| Crystal | Symmetry | Theory | States at the Fermi level [per eV per atom] |
|---|---|---|---|
| Au4Ga4Sn3 | Immm | DFT (r2SCAN) | 0.39 |
| KHf4CN4 | R-3m | DFT (r2SCAN) | 0.091 |
| intermetallic ScAu2In | Fm-3m | DFT (r2SCAN) | 0.43 |
| FeTeSe | Pmn2_1 | DFT (r2SCAN) | 0.31 |
| intermetallic Y2Pd4Al5 | Fmmm | DFT (r2SCAN) | 0.29 |
| intermetallic Sr3Pd2Au9 | Immm | DFT (r2SCAN) | 0.32 |
| SrVOSe2 | C2/m | DFT (r2SCAN) | 0.28 |
| SrCrN3 | Cmcm | DFT (r2SCAN) | 0.082 |
| Ti12Sb3Te | Pmmm | DFT (r2SCAN) | 0.74 |
| barium silver telluride (Ba2AgTe) | Cmcm | r2SCAN+rVV10 | 0.72 |
| Ni6Pd2Pt | P42/mnm | DFT (r2SCAN) | 0.86 |
| rubidium americium chloride (RbAm2Cl8) | C2/m | r2SCAN+rVV10 | 0.62 |
| palladium zinc boride (Pd6Zn2B) | Fm-3m | DFT (r2SCAN) | 0.26 |
| face-centered cubic Pa | - | DFT (r2SCAN) | 1.51 |
| SrZrPt2 | P4/mmm | DFT (r2SCAN) | 0.51 |
| Y2Pd5Zn2In | P4/mbm | DFT (r2SCAN) | 0.45 |